Within HSE06, an O vacancy near the interface of nitrided SiO2 on the polar faces of 4H-SiC (1.5 Å into the amorphous SiO2 from interface 2, the C face, (000-1), of 4H-SiC against nitrided SiO2, at a site bonded to 2 Si) (remark: one site in one model; a metastable level; this method missed its lab check) is found to have a transition level above valence band of amorphous SiO2 (+1/0) of 2.75 eV and a transition level below conduction band of amorphous SiO2 (+1/0) of 4.72 eV.

Within HSE06 on r2SCAN geometries, a Ga atom (neighbours O at 1.83, 1.84 and 1.88 Å; H at 1.56 Å; nearest metal Ga at 2.96 Å; 1.56 Å from the defect) at interstitial H (charge -1; as H on metal; nearest metals Ga at 1.6 Å, Ga at 2.1 Å, Ga at 2.9 Å, Zn at 3.1 Å and Zn at 3.2 Å) in amorphous Ga-Zn oxide (Ga:Zn = 2:1) (remark: such values missed their lab check; a learned potential made the glass; usually not the lowest form at this charge; includes a lasting rearrangement of the glass) is found to have a quadrupole coupling C_Q of ⁷¹Ga of -14.0 MHz and a field-gradient asymmetry η of 0.42.